At the GGA-PBEsol level, the (001) surface of Hf3CoGa3 [C2/m] (12.4 Å film) shows a theoretical band gap Eg of 0.0 eV.

According to HSE, Mn₂Co₄ZnIn [P4/mmm] has a theoretical band gap Eg of 0.0 eV.

According to r²SCAN0, Cs2RuF2I4 [I4/mmm] has a theoretical band gap Eg of 2.5 eV.

According to r²SCAN, KMnCl₃ [P2₁/m] (remark: not the ground state) has a theoretical band gap Eg of 3.1 eV.

According to GGA-PBEsol, a film with its surfaces parallel to the (112̄0) planes of MgHfAs₂ (about 8 Å thick (on the ordered crystal's own axes), with P for the outermost As) (remark: doubtful: the gap is so narrow that the bands may be crossed or inverted) has a theoretical band gap Eg of 0.0 eV.

At the sX-LDA level, a (010)-oriented surface of CsHgFCl₂ [P2₁/m] (9.0 Å film) (remark: doubtful: the cells may differ in a second way, such as a distortion that only some of them made, so their differences needn't come from the stated change) shows a theoretical band gap Eg of 3.8 eV.

According to r²SCAN, a (110)-oriented surface of MgFeRhPt [F4̄3m] (6.4 Å film) has a theoretical band gap Eg of 0.0 eV.

At the mTASK level, Pd₃ZnIn₂ [P4/mmm] shows a theoretical band gap Eg of 0.0 eV.